Q: What does evGW0@r2SCAN give for a bromine-for-chlorine substitution (Br(Cl)) (site 2 of 3) in Cs5Nb2S4Cl9 (space group #71) (1 of 18 replaced)?
A: The computed largest E_g near the Fermi energy is 3.911 eV and the computed highest occupied to lowest unoccupied eigenvalue gap is 3.911 eV.